[LAK on r2SCAN geometries] amorphous mixed oxide of indium, gallium and zinc in the atomic proportions 1:1:2, O atom (bonded to 1 In, 1 Ga and 2 Zn; to 1 In, 1 Ga and 1 Zn without the defect; 3.77 Å from the defect) at interstitial H (charge -1; as a hydroxyl; nearest metals Zn at 2.5 Å, Zn at 2.6 Å, Zn at 2.6 Å, Zn at 2.6 Å and In at 2.7 Å) (remark: such values missed their lab check; a learned potential made the glass; it may ionize in a larger cell; metals trap two of the electrons, and in HSE06 such forms are almost never as stable as charge +1; includes a lasting rearrangement of the glass; the sign means little, as η is near 1): ¹⁷O QCC (C_Q) = -2.14 MHz